Computed values

Sb on La's site in hexagonal La2O3 in P-3m1 (charge +1, spin 1/2, about C3v symmetry, nucleus: La with 7 O at 2.34 to 2.66 Å, 3.65 Å from the atom with the most spin, mean of 3 alike) was studied in PBEsol on HSE06 geometries (remark: this charge is never the stable one; the isotropic part lacks core polarization), where its A_iso(¹³⁹La) equals 10.7 MHz and its anisotropic ¹³⁹La hyperfine coupling constant b (A∥ = a + 2b) equals 0.89 MHz.